Simulation summary

Task: estimate the r²SCAN result for Mo2SbS2 [P21/m].
Answer: transport spin polarization (negative if minority spins dominate) 0.00 %, minimum plasma frequency over all directions 1.28 eV, largest principal value of the plasma frequency tensor 4.02 eV, ρ0λ 28.1 10⁻¹⁶ Ω m², best-axis ρλ product 13.5 10⁻¹⁶ Ω m² and (ρλ)_max (worst axis) 88.9 10⁻¹⁶ Ω m²